Simulation summary

OH coadsorbed with acac on Rh(111) (acac preadsorbed at 1.9 nm⁻²), 1.57 nm² cell, acac: acetylacetonate | rev-vdW-DF2 (remark: this method missed its lab check on clean surfaces; the clean surface's cell may differ in width) | ΔΔE_ads vs. clean surface (positive = weaker binding): -0.15 eV
Ni(acac)2 adsorbed on Al/Ni-terminated NiAl(110) precovered with 7.3 CH3 per nm², 1.64 nm² cell, acac: acetylacetonate | RPBE//rev-vdW-DF2 (remark: the same calculation in rev-vdW-DF2 missed its lab check on clean surfaces; it binds differently on the clean surface) | ΔΔE_ads vs. clean surface (positive = weaker binding): 0.71 eV
HCOOH(ads) on Ru(0001) with an initial EtCp coverage of 1.9 per nm², 1.59 nm² of surface per periodic cell | rev-vdW-DF2 (remark: this method missed its lab check on clean surfaces; the clean surface's cell may differ in width) | ΔΔE_ads vs. clean surface (positive = weaker binding): 0.09 eV
CHOH adsorbed on Cl-precovered Mo(110) with 8.9 Cl atoms per nm², 1.12 nm² of surface per periodic cell | rev-vdW-DF2 (remark: this method missed its lab check on clean surfaces; an adsorbed state may be short-lived) | ΔΔE_ads vs. clean surface (positive = weaker binding): 1.25 eV
CH3OH adsorbed on Ir(211) precovered with 1.6 hfac per nm², 1.82 nm² cell, hfac: hexafluoroacetylacetonate | rev-vdW-DF2 (remark: this method missed its lab check on clean surfaces; the clean surface's cell may differ in width) | ΔΔE_ads vs. clean surface (positive = weaker binding): -0.44 eV